Crystal, Symmetry, Method, Remark, Formation energy [eV/atom]
KScSe2, R3m, DFT (LDA), doubtful: it includes the strain energy of another functional's geometry, -1.65
Cd3Se2Te3Zn2, Cm, r²SCAN+D3(BJ)-ATM, -, -0.61
Ba3La6Co2Cu, P-31m, PET-OMat-S (machine-learned potential), -, -0.03
Ge2Mg2S2SeTe, Cm, DFT-r2SCAN, -, -0.73